Calculated properties

NbS2 [P63/mmc], started as P63/mmc / HISS / DOS near E$_{F}$ (about ±0.4 eV) 0.488 states/eV per atom
Ir$_{3}$Fe$_{3}$Pt intermetallic [Cmcm] / DFT-r2SCAN / DOS near E$_{F}$ (about ±0.4 eV) 0.855 states/eV per atom / largest local spin magnetic moment μ$_{spin}$ 3.185 μB
Ti$_{3}$Sn$_{3}$C$_{4}$Ge$_{2}$ [P3m1], at 1 GPa / DFT-r2SCAN / DOS near E$_{F}$ (about ±0.4 eV) 0.458 states/eV per atom
PuCo$_{2}$Si$_{2}$ (plutonium cobalt silicide) [Fmmm], +0.75% uniaxial strain parallel to [100] / DFT-r2SCAN / DOS near E$_{F}$ (about ±0.4 eV) 0.740 states/eV per atom / spin polarization around the Fermi energy -3.85 % / largest local spin magnetic moment μ$_{spin}$ 4.914 μB
IrNi$_{3}$Ag$_{6}$Al$_{2}$ intermetallic [P3m1] / DFT-PBEsol / DOS near E$_{F}$ (about ±0.4 eV) 0.624 states/eV per atom
SnGe$_{5}$ (tin germanide) [P2$_{1}$/m] / DFT-PBEsol / DOS near E$_{F}$ (about ±0.4 eV) 0.071 states/eV per atom
Ta2WMoSe8 [P-6m2] / r2SCAN+rVV10 / DOS near E$_{F}$ (about ±0.4 eV) 0.348 states/eV per atom
Pt$_{2}$NiZn intermetallic [Pmmm], ferromagnetic (100) planes stacked antiferromagnetically / DFT-PBEsol / DOS near E$_{F}$ (about ±0.4 eV) 1.264 states/eV per atom / largest local spin magnetic moment μ$_{spin}$ 0.177 μB / ΔE relative to the ferromagnetic (FM) start 29.92 meV per Ni atom
RhSn$_{2}$ intermetallic [Cmce], -1% uniaxial strain parallel to [100] / DFT-r2SCAN (remark: doubtful: the average over energy may be far from the value at the Fermi level itself, and can even change the other way) / DOS near E$_{F}$ (about ±0.4 eV) 0.356 states/eV per atom
Al$_{5}$GaP$_{5}$Sb [P3m1], in the GaAl$_{5}$P$_{5}$As lattice / DFT-r2SCAN / DOS near E$_{F}$ (about ±0.4 eV) 0.045 states/eV per atom
Ba$_{2}$SrAg$_{3}$In$_{9}$ intermetallic [Fmm2] / r2SCAN+D3(BJ) / DOS near E$_{F}$ (about ±0.4 eV) 0.411 states/eV per atom
TiHf$_{4}$Se$_{8}$Te$_{2}$ [P3m1] / MN15-L / DOS near E$_{F}$ (about ±0.4 eV) 0.240 states/eV per atom
Zr$_{6}$C$_{3}$N$_{2}$ [C2/m] / DFT-PBEsol / DOS near E$_{F}$ (about ±0.4 eV) 0.309 states/eV per atom
SnPbGe3Si [Cc] / WC / DOS near E$_{F}$ (about ±0.4 eV) 0.083 states/eV per atom
Ti3NbO8 [Cmmm] / DFT-HSE06 / DOS near E$_{F}$ (about ±0.4 eV) 0.276 states/eV per atom / spin polarization around the Fermi energy 45.10 % / largest local spin magnetic moment μ$_{spin}$ 0.427 μB
TiRh4ZnCdAl [P4mm], +3% uniaxial strain along [001] / DFT-PBEsol / DOS near E$_{F}$ (about ±0.4 eV) 0.315 states/eV per atom / strain energy per atom 5.474 meV/atom / σ (uniaxial, tension positive) 3.920 GPa